First-principles data

Crystal  Space group  Case  Theory  Remark  Work function Φ [eV]
(100)-oriented MnPt₅ surface  Cmmm  7.7 Å film  HSE  -  5.2
(010)-oriented ScRh₆Ga₅ surface  Cmmm  12.8 Å film  HISS  -  4.9
(110)-oriented W₃Cr₂ surface  P4/mmm  4.3 Å film  r²SCAN  -  4.7
Mg₂NiGa₃  -  (010)-oriented film, about 8 Å thick (on the ordered crystal's own axes), with Cd for the outermost Mg  GGA-PBEsol  -  4.3
NbW₄S₅Se₅  -  As on the Se site (AsSe) (site 1 of 5) in a sheet, 1 in 10  GGA-PBEsol  doubtful  5.5
(110)-oriented Hf₄MoPd₃ surface  P4/mmm  9.2 Å film  HSE  -  4.0
(110)-oriented RuCoGaGe surface  F4̄3m  6.2 Å film  HSEsol  -  4.8
NiI₃  R3̄  2D sheet, 2 layers  rVV10  -  5.6
Sc8PdCu2  C2/m  (110) surface, 13.4 Å film  HSE  -  3.1
(110)-oriented CuAlGe surface  F4̄3m  6.1 Å film  TM  -  4.7
Cr2Mn  P-3m1  (11-20) surface, 9.8 Å film  HSE  -  5.0
(001)-oriented Rh₅NiIn₆ surface  P2/m  20.5 Å film  HSE  -  4.6
(001)-oriented La₃Ru₂Cu₄ surface  C2/m  8.0 Å film  r²SCAN  -  3.3
WPtNi  I4mm  (100) surface, 6.8 Å film  GGA-PBEsol  -  4.9
(112̄0)-oriented Y₂Ga₂Se surface  R3̄m  6.1 Å film  rSCAN  -  3.8
ZrSnSe₄  C2/m  2D sheet, 2 layers  rev-vdW-DF2  -  6.1
Zr₃Mn₃Ge₂Si  -  (101̄0)-oriented film, about 11 Å thick (on the ordered crystal's own axes), with Ga for the outermost Ge  vdW-DF2  -  3.5
(100)-oriented Nb₂Se surface  C2/m  6.9 Å film  vdW-DF-cx  -  3.7
(101̄0)-oriented Y₃Rh₂NiIn₃ surface  P6̄2m  19.3 Å film  DFT-LDA  -  3.1
Ir₂ZnAl  -  (110)-oriented film, about 13 Å thick  HSE  -  4.9
Zr2Co2Sn  Cmmm  (100) surface, 3.9 Å film  r²SCAN  -  3.8
(112̄0)-oriented IrCo₂NiGa₄ surface  R3̄m  8.2 Å film  r²SCAN  -  4.8
SrAuBi₂  -  (100)-oriented film, about 7 Å thick (on the ordered crystal's own axes), with Ba for the outermost Sr  BEEF-vdW  -  3.3
VSn2S6  R-3  sheet, 1 layer  r²SCAN  doubtful  6.3
(110)-oriented HfPdAgIn surface  F4̄3m  7.0 Å film  MGGAC  -  4.4
(100)-oriented Ba₂Sc₂Sb₂P surface  I4/mmm  9.8 Å film  HSE  -  2.5
La₂AgCu  -  (110)-oriented film, about 8 Å thick, with Li for the outermost Ag  optB88-vdW  -  2.5
AuIn₃  -  (100)-oriented film, about 10 Å thick, with Ag for the outermost In  GGA-PBEsol  doubtful: the cells may differ in a second way, such as a distortion that only some of them made, so their differences needn't come from the stated change  4.5
(100)-oriented InGeTe₃ surface  P2₁/m  11.1 Å film  optB86b-vdW  doubtful  4.8
(110)-oriented TaNb₂W₈ surface  C2/m  9.3 Å film  HSE  -  3.8
Cu2Al  -  (001) film, about 11 Å thick  r²SCAN  doubtful  4.5
WAu  Pm-3m  (110) surface, 18.1 Å film  r²SCAN  -  5.1